formula  space group  method  average distance from the Be site to its 4 nearest neighbors [Å]
monoclinic Cd₃Be₃SSe₅  Cm  HSE06  2.296
monoclinic Be₃Zn₂CdSe₃Te₃  Cm  r2SCAN  2.424
monoclinic Ca₃BeGe₆  Pm  r2SCAN  2.495
monoclinic Mg₄CdHgBe₂Se₈  Pm  r2SCAN  2.384